Simulation summary

Crystal & Case & Method & Remark & Result \\
\hline
gaseous Sc(MeCp)2 & name: bis(methylcyclopentadienyl)scandium & B2GP-PLYP-D3(BJ)//ωB97X-D3(BJ) & not checked against measurements & vertical ionization energy 4.88 eV; adiabatic ionization energy 4.83 eV \\
Cu-containing Σ = 17 (530)[001] symmetrical tilt boundary in BCC Mo & substitutional at Mo site, 1.15 solute atoms/nm² & PBEsol + Landauer transport & the same calculation in r2SCAN missed its lab check on pure metals' clean boundaries; may not be converged & specific resistance added to the clean boundary's -0.055 fΩ m²; specific resistance 0.756 fΩ m²; mean electron reflection probability 48.3 %; Landauer conductance per area 0.6389 ×10¹⁵ S/m² \\
amorphous SiO2 with 4.1 OH per nm² & H2 adsorbed on a full inhibitor layer of acetic acid (bound by AcOH + OH* → C2H3O2* + H2O; 3.4 per nm²), 1.45 nm² cell & r2SCAN+rVV10 & this method missed its lab check on layers' densities and losses; one patch of a glass that a learned potential made; the slab has a lower form & molecular adsorption energy (negative if bound) -0.10 eV \\
Si-Si scission by HF$_{2}$⁻(aq) (Si model cluster: Si(SiH$_{3}$)$_{2}$(OH)-SiH$_{3}$) & 1 further explicit water, etchant at 1 mol/L, associative path & PBE0-D3(BJ)/SMD//B3LYP-D4 & this method missed its lab check; the change with temperature is unreliable; rough, as its top isn't a saddle; with so few waters the separated reactants lie too high, so the etchant seems too reactive & log10 of the Eyring rate per bond in s⁻¹ (80 °C, 1 mol/L of etchant) -0.8 \\
Mg/Ti co-substituted wurtzite AlN with cation-site fractions of 16.7% Mg and 16.7% Ti & zero stress, one Al$_{32}$Mg$_{8}$Ti$_{8}$N$_{48}$ special quasirandom structure (SQS) & r²SCAN & - & static permittivity perpendicular to c (at fixed strain) 9.35; static permittivity along c (at fixed strain) 11.68 \\
gas-phase reaction MoO2Br2 + Si(NH2)(OSiH3)3 → MoO2(NH2)Br + SiBr(OSiH3)3 & second reactant: a molecular model of an amino group on oxide; surface modeled: silicon oxynitride & transition-state theory with Eckart tunneling on ωB97M-V//ωB97X-D3(BJ) & not checked against measurements; another of the model's groups binds in the highest saddle, which may lie too low & log10 of the reaction probability per collision (100 °C, high-pressure limit) -12.4; log10 of the reaction probability per collision (200 °C, high-pressure limit) -11.7; log10 of the reaction probability per collision (300 °C, high-pressure limit) -11.2; log10 of the reaction probability per collision (400 °C, high-pressure limit) -10.8 \\
the gas-phase dissociative ionization e⁻ + CF3CN → CF2CN + F⁺ + 2 e⁻ & parent molecule: trifluoroacetonitrile & r2SCAN-D4//ωB97X-D3(BJ) & - & thermochemical threshold energy at 0 K 22.30 eV \\
a-HfO$_{2}$ (6.7 OH/nm²) & reaction [C5H13O2Si]* + Hf(MeCp)2Me(OMe) → Me* + [C5H13O2Si]Hf(MeCp)2(OMe)* (Hf(MeCp)2Me(OMe) = methoxo(methyl)bis(methylcyclopentadienyl)hafnium) at a full inhibitor layer of trimethoxy(propyl)silane (bound by Si(nPr)(OMe)3 + H* → SiC5H13O2* + CH4O; 2.5 per nm²), 1.19 nm² periodic slab, gas held at 10 Pa & transition-state theory on ωB97M-V//r2SCAN+rVV10 & not checked against measurements; from a constrained structure, not a true saddle; one patch of a glass that a learned potential made; with estimated vibrations & Arrhenius activation energy of the reaction from the adsorbed state (250 °C) 3.13 eV; log10 of the rate constant of the reaction from the adsorbed state in s⁻¹ (250 °C) -19.4; log10 of the reaction probability per collision (250 °C) -29.8 \\
a-Si$_{3}$N$_{4}$ surface bearing 4.3 NH$_{2}$ groups and 4.3 NH groups per nm² & dicarbonyl(cyclopentadienyl)(ethyl)ruthenium adsorbed on a full inhibitor layer of acetylacetone (enol) (bound by Hacac + NH2* → C5H7O2* + NH3; 3.4 per nm²), less one molecule per cell,, 1.16 nm² periodic slab, gas held at 10 Pa & transition-state theory on HSE06-D3(BJ)//r2SCAN+rVV10 & not checked against measurements; one patch of a glass that a learned potential made; the slab has a lower form; with estimated vibrations & log10 of the equilibrium fractional coverage by the intact molecule, ignoring reactions (250 °C) -7.3 \\
attack by H$_{2}$O$_{2}$, with retention of its O–O bond, that ruptures the Hf–O bond of a Hf(OH)$_{3}$-OHf(OH)$_{3}$ cluster representing HfO$_{2}$ in aqueous medium & 1 M etchant, 3 more waters treated explicitly, bond from the metal to the incoming group forms first & r2SCAN-D4/SMD//B3LYP-D4 & this method missed its lab check; the change with temperature is unreliable; the metal has fewer neighbors than in many solids, so may react far more easily than its film; the metal may hold too few waters; ωB97M-V's barriers on metals are below measured ones; forms with a further bridge, which can be much lower, were left out & log10 of the Eyring rate per bond in s⁻¹ (80 °C, 1 mol/L of etchant) 5.6 \\
BiScO$_{3}$ in its perovskite form & stress-free R3c crystal, a ≤ b ≤ c along the pseudocubic cell edges & GGA-PBEsol & the same calculation in r2SCAN+rVV10 missed its lab check; the cell is polar, so this may be a frozen ferroelectric's response & soft-mode frequency along a 78 cm-1; soft-mode frequency along b 78 cm-1; soft-mode frequency along c 79 cm-1; soft-mode share of the ionic permittivity along a 0.19; soft-mode share of the ionic permittivity along b 0.19; soft-mode share of the ionic permittivity along c 0.26 \\
gaseous N2F2 & name: difluorodiazene & ωB97X-D3(BJ) & - & zero-point energy 0.337 eV \\
wurtzite beryllium oxide & As$_\text{Be}$ & HSE06 & the host's gap may be too narrow & transition level above valence band (-1/-3) 7.15 eV; transition level below conduction band (-1/-3) 2.42 eV \\
oxygen transfer from adsorbed MoOCl$_{2}$ to the Si-terminated (10$\bar{1}$1) surface of hexagonal MoSi$_{2}$ to form adsorbed MoCl$_{2}$ & - & harmonic transition-state theory on optB88-vdW//rev-vdW-DF2 & the same calculation in rev-vdW-DF2 missed its lab check on barriers; a bond is so stretched that an adsorbate may be little more than its pieces & log10 of the backward rate constant in s⁻¹ (300 °C, per site at unit coverages) 4.8 \\
diffusion of subsurface H toward the Ru(0001) surface & least strongly bound atom of the H adlayer (15.7 nm⁻², 9 per cell), from its lowest-energy site within 2.15 Å below the surface to its lowest-energy adsorption site, other adatoms remaining on the surface & r2SCAN+rVV10 on rescaled rev-vdW-DF2 geometries & not checked against measurements & overall barrier (without zero-point energy) 0.07 eV \\
first intermediate in the aqueous cleavage of the Si-Si bond of Si(OH)-Si at a corner of a ten-atom cage cut from silicon and capped with H, as on a (111) face (a cluster model of silicon) by water & 3 further explicit waters, in pure water, associative path; at this point: adduct & ωB97M-V/SMD//B3LYP-D4 & - & Si-Si Wiberg bond order (bond to the leaving group) 0.46; intrinsic atomic orbital charge on the central Si 0.90 e; intrinsic atomic orbital charge on the leaving Si -0.17 e \\